Calculated properties

crystal; symmetry; functional; result
Ba2In2Sn2As; C2/m, No. 12; r²SCAN; "abs. cross section per particle volume (small sphere in water, 400–700 nm) 16 μm²/μm³; abs. cross section per particle volume (small sphere in water, 700–1350 nm) 4.9 μm²/μm³"
Ag2HgSeBr2; Cmc21, No. 36; r2SCAN+rVV10; "hole effective mass along b 0.82 m0; effective mass of holes in the a direction 2.5 m0; hole effective mass along c 5.3 m0"